{"compound": "Cs2NaZnF6", "space_group": "Fm-3m", "system": "+0.5% biaxial strain in the (111) plane", "method": "r2SCAN meta-GGA", "E(ε) − E(0) [meV per atom]": 0.211, "⟨σ∥⟩ (tension positive) [GPa]": 0.401}
{"compound": "Cd2PSb3Sn2", "space_group": "C2", "system": "(001)-plane biaxial strain: -1.2%", "method": "r2SCAN meta-GGA", "E(ε) − E(0) [meV per atom]": 2.403, "⟨σ∥⟩ (tension positive) [GPa]": -0.935}
{"compound": "O3-type sodium cobalt oxide", "system": "ε = +1% along [1-100], all other strain components zero", "method": "PET-OMat-S (machine-learned potential)", "E(ε) − E(0) [meV per atom]": 0.910, "stress along the uniaxial loading direction (positive for tension) [GPa]": 3.013}
{"compound": "CsRb4CuSb2", "space_group": "R-3m", "system": "+0.75% shear strain between [0001] and [1-100]", "method": "vdW-DF-cx", "E(ε) − E(0) [meV per atom]": 0.009, "τ [GPa]": 0.010}